Simulation summary

r2SCAN run on Ag₃Au₃O₄ [R-3m], uniaxial [0001] strain of +3.6% finished: near-Fermi-level density of states (DOS, window half-width ≈ 0.2 eV) = 0.712 states/eV per atom, E(ε) − E(0) = 2.941 meV atom⁻¹, uniaxial stress (tension positive) = 1.731 GPa
r2SCAN run on TiIr4In3 [I4/mmm] finished: near-Fermi-level density of states (DOS, window half-width ≈ 0.2 eV) = 0.326 states/eV per atom
PBEsol run on Fe4ZnGa3 [R-3m], -2.4% uniaxial strain along [1-100] finished: near-Fermi-level density of states (DOS, window half-width ≈ 0.2 eV) = 1.187 states/eV per atom, spin polarization near E_F = -73.99 %, largest atomic spin magnetic moment = 1.294 μB, uniaxial stress (tension positive) = -5.136 GPa
r2SCAN run on Ta₃Ni [Pm-3n], at the lattice parameters of Ta₃Pd finished: near-Fermi-level density of states (DOS, window half-width ≈ 0.2 eV) = 0.979 states/eV per atom, Hill shear modulus = 89.46 GPa, Hill Young's modulus E_H = 227.8 GPa, elastic stiffness constant C11 = 347.3 GPa, elastic stiffness constant C12 = 77.43 GPa, elastic stiffness constant C44 = 67.54 GPa
LDA run on Y₄Ag₂ZnGa [R-3m] finished: near-Fermi-level density of states (DOS, window half-width ≈ 0.2 eV) = 0.946 states/eV per atom
TPSS run on HfVCSi [R3m] finished: near-Fermi-level density of states (DOS, window half-width ≈ 0.2 eV) = 0.605 states/eV per atom, ⟨v_F⟩ = 3.162 10⁵ m/s, spin polarization near E_F = -4.94 %, largest atomic spin magnetic moment = 0.526 μB
PBEsol run on YPd2Zn [R-3m] finished: near-Fermi-level density of states (DOS, window half-width ≈ 0.2 eV) = 0.497 states/eV per atom, ⟨v_F⟩ = 5.761 10⁵ m/s, relative energy vs. the Pmma polymorph = -64.47 meV atom⁻¹
HSEsol+SOC run on Ta₂W₃Ti₂ [R-3m] finished: near-Fermi-level density of states (DOS, window half-width ≈ 0.2 eV) = 0.897 states/eV per atom